Zr6N6Te2S (P-31m); HISS (remark: doubtful: the cell and its end members may not have kept one structure); mixing energy relative to Zr2N2Te and Zr2N2S in the P-3m1 structure 39.42 meV/atom